First-principles data

With DFT-PBEsol, we obtain for AcCN2F (P21/m) a transverse elastic wave velocity in the polycrystal of 2.298 km s⁻¹ and a Debye temperature (elastic) of 315.5 K.
Calculations on a SrMg2Pt(11-20) slab (R3m) (6.9 Å film) with DFT-PBEsol yield a near-Fermi-level density of states (DOS, window half-width ≈ 0.2 eV) of 0.528 states/eV per atom.